{"compound": "monoclinic zirconia", "space_group": "#14", "system": "Ru atom occupying a Zr lattice site (Ru_Zr), charge +1, spin 3/2, about C1 symmetry, nucleus: Zr with 7 O at 2.04 to 2.25 Å, 3.2 Å from the atom with the most spin", "method": "HSE06", "remark": "hardly checked against measurements for such a metal; the isotropic part lacks core polarization", "b(⁹¹Zr) (axial hf coupling, A∥ = a + 2b) [MHz]": -0.98}
{"compound": "HZO (HfZrO4)", "space_group": "#7", "system": "defect pair of an Y atom occupying a Hf lattice site and a W atom occupying a Hf lattice site (Y_Hf–W_Hf), polar orthorhombic phase, Hf and Zr in alternate (001) planes, charge 0, spin 1/2, about C1 symmetry, nucleus: Zr with 7 O at 2.03 to 2.27 Å, 3.49 Å from the atom with the most spin", "method": "DD-PBE0 on HSE06 geometries", "remark": "hardly checked against measurements for such a metal; the isotropic part lacks core polarization", "b(⁹¹Zr) (axial hf coupling, A∥ = a + 2b) [MHz]": 0.34}
{"compound": "zircon (ZrSiO4)", "system": "O-site vacancy (V_O), charge +1, spin 1/2, about Cs symmetry, nucleus: Zr with 8 O at 2.11 to 2.29 Å, 3.66 Å from the atom with the most spin", "method": "r2SCAN on HSE06 geometries", "remark": "this charge is never the stable one; the isotropic part lacks core polarization; in a test radical the isotropic part was over 25% off the all-electron value", "b(⁹¹Zr) (axial hf coupling, A∥ = a + 2b) [MHz]": -2.21}